{"formula": "O vacancy with added N near the amorphous SiO2/amorphous InGaZnO4 interface (model 2)", "case": "z = 1.2 Å into amorphous InGaZnO4, with z = 0 at interface 1", "xc": "DFT-HSE06", "remark": "one site in one model; the defect moves or rebonds away from this site; a nearby site is lower; a lower state of another sort isn't counted; a lower structure may be missing; includes a wider rearrangement of the stack; an unsure charge correction; not checked against measurements", "binding energy Eb referenced to an isolated N atom, positive for a bound state, for the Fermi level at the valence band maximum of amorphous InGaZnO4 [eV]": 7.74, "N binding energy with EF at midgap of a-InGaZnO4 (free-atom reference, positive = bound) [eV]": 3.80}
{"formula": "regular Si-Si bond + N near the SiO2/Si(001) interface (model 2)", "case": "in the silicon, 1.9 Å away from interface 1", "xc": "DFT-HSE06", "remark": "one site in one model; not checked against measurements", "E_bind of N (isolated-atom reference, positive = stable against loss of the atom), same charge 0 with and without the atom [eV]": 5.72}
{"formula": "O vacancy with added N near the amorphous HfO2/amorphous InGa3Zn2O8 interface", "case": "z = 2.0 Å into amorphous HfO2, with z = 0 at interface 1", "xc": "HISS", "remark": "one site in one model; includes a wider rearrangement of the stack; a lower state of another sort isn't counted; a lower structure may be missing; not checked against measurements", "E_bind of N (isolated-atom reference, positive = stable against loss of the atom), same charge +2 with and without the atom [eV]": 1.02, "binding energy with respect to atomic N (positive = exothermic binding) at EF = EC of amorphous InGa3Zn2O8 [eV]": 3.22}
{"formula": "near-interface O vacancy with N incorporated in an amorphous Al2O3/bixbyite In2O3(001) stack", "case": "z = 1.2 Å into amorphous Al2O3, with z = 0 at interface 1", "xc": "DFT-r2SCAN", "remark": "one site in one model; a lower structure may be missing; the passivant doesn't stay bonded at the defect; includes a wider rearrangement of the stack; not checked against measurements", "N binding energy (relative to the isolated atom, positive means bound) with the electron chemical potential at the VBM of In2O3 (bixbyite) [eV]": 3.92}
{"formula": "O vacancy with added N near the Al2SiO5/GaN(0001) interface", "case": "Ga-face (0001) GaN/a-Al2SiO5 interface 1, 0.8 Å into the Al2SiO5", "xc": "HISS", "remark": "one site in one model; not checked against measurements", "E_bind of N (isolated-atom reference, positive = stable against loss of the atom), same charge +1 with and without the atom [eV]": 2.92, "E_bind of N (isolated-atom reference, positive = stable against loss of the atom), same charge 0 with and without the atom [eV]": 5.28, "binding energy with respect to free atomic nitrogen for a Fermi level at the GaN conduction-band edge (positive means favourable) [eV]": 6.69}
{"formula": "an O vacancy with added N near the interface of amorphous HfO2 on amorphous SiO2", "case": "0.8 Å into the amorphous SiO2 from interface 1", "xc": "DFT-HSE06", "remark": "one site in one model; a nearby site is lower; a lower state of another sort isn't counted; not checked against measurements", "binding energy Eb referenced to an isolated N atom, positive for a bound state, for the Fermi level at the valence band maximum of amorphous HfO2 [eV]": 1.76}